DFT results

r2SCAN+SOC run on hexagonal ordered In0.25Al0.75Te in P6_3mc, n-type conduction (remark: The undoped crystal's own electrons and holes change the coefficient by 10 μV/K or more up to 10¹⁸ per cm³ at 900 K, and the second set's often at heavier doping and lower temperature too. Those values hang on the gap, and on giving electrons and holes the same relaxation time. r2SCAN usually makes a gap too narrow. HSE06 gives these bands a gap of 1.27 eV) finished: Seebeck coefficient at 900 K (doping 1e+18 per cm³) = -624 μV/K, Seebeck coefficient at 900 K (doping 1e+19 per cm³) = -496 μV/K, Seebeck coefficient at 900 K (doping 1e+20 per cm³) = -302 μV/K, Seebeck coefficient at 900 K (doping 1e+21 per cm³) = -126 μV/K